DFT results

## amorphous SiO2 with 4.1 F per nm², etch step (*O)SiF3 + H(g) → *OH + SiF3(g) (H• breaking the last Si-O back bond, from the O side; once the site has reacted with 1 HF), at a site with one Si that starts bonded to F at 1.56, F at 1.57, F at 1.57 and O at 1.61 Å, whose 1.61 Å bond breaks, 1.45 nm² cell
r2SCAN+rVV10 results
remark: one patch of a glass that a learned potential made; one site of one small amorphous model; the surface is metastable, as it has a lower form
newly formed O–H bond distance in the product state: 0.97 Å